Calculated properties

crystal & space group & case & functional & remark & result & experiment \\
\hline
Zr-Mo-Al-Ga compound Zr4Mo4Al3Ga & Amm2, orthorhombic & (001) plane strained biaxially by -1.2% & r2SCAN & - & V/N 18 Å³ per atom & - \\
zirconium titanium vanadium oxide Zr2Ti3VO2 & Imm2, orthorhombic & uniaxial strain ε = -1.2% along [010] & r2SCAN & - & density of states within about 0.2 eV of the Fermi energy 0.594 states/eV per atom; strain energy 1.690 meV/atom; σ (uniaxial, tension positive) -2.992 GPa & - \\
hexagonal WC & P-6m2 & +6.75% shear strain between [0001] and [11-20] & HSE06 & - & computed band gap E_g 0.0 eV & unstrained WC (P-6m2): band gap = 0 eV (a metal, no gap) \\
Pt-Cu compound Pt3Cu & P6_3/mmc, hexagonal & - & r2SCAN+rVV10 & - & ΔH_f -0.1 eV/atom & - \\
lithium hafnium rhodium germanide LiHfRhGe & F-43m, cubic & - & MS2 & - & ΔH_f -0.7 eV/atom & - \\
Sr2AgO2Br & R-3m, rhombohedral & - & GW (G₀W₀@r2SCAN) & - & computed direct gap E_g,dir 4.529 eV & - \\
CaS2 (calcium disulfide) & I4/mcm, tetragonal & at the lattice parameters of SrS2 & HSE06 & - & computed direct gap E_g,dir 2.991 eV & - \\
Pt-Ni compound PtNi5 & P-6m2, hexagonal & ε_biax = +1.5% in the (0001) plane, all other strains zero & MEAM (force field) & without LO-TO splitting & highest optical phonon frequency at Γ 280 cm-1 & - \\
sodium calcium lutetium hydride NaCaLuH6 & P-6, hexagonal & (0001) plane strained biaxially by -1% & AK13 & - & computed band gap E_g 5.0 eV & - \\
La3Bi6SbAs2 & C2/m, monoclinic & (010) plane strained biaxially by -0.5% & r2SCAN & - & longest As bond length in the first coordination shell 3.610 Å; strain along the (010) plane normal 0.318 % & - \\
GeSc2SeTe3 & R3m, rhombohedral & - & r2SCAN+rVV10 & without LO-TO splitting & highest optical phonon frequency at Γ 262 cm-1 & - \\
V-Mn compound V3Mn & P4/mmm, tetragonal & - & HSE06 & - & Debye temperature from elastic constants 517.3 K & - \\
YLu2F3Br6 & C2/m, monoclinic & uniaxial strain ε = +1% along [001] & HSE06+D3(BJ) & - & computed direct gap E_g,dir 4.977 eV; strain energy 0.315 meV/atom; σ (uniaxial, tension positive) 0.377 GPa & - \\
In3NAs2 & P3m1, trigonal & uniaxial strain ε = -1.5% along [0001] & v2-sregTM & - & computed band gap E_g 0.0 eV & - \\
InGa4AsN3Sb & Cm & - & SCAN+rVV10 & - & density of states within about 0.4 eV of the Fermi energy 0.106 states/eV per atom & - \\
cadmium mercury selenide Cd2HgSe3 & P3m1, trigonal & - & PBEsol & doubtful: two programs disagree under PBEsol & lattice thermal conductivity κ_L along c at 300 K 1.810 W/m·K & - \\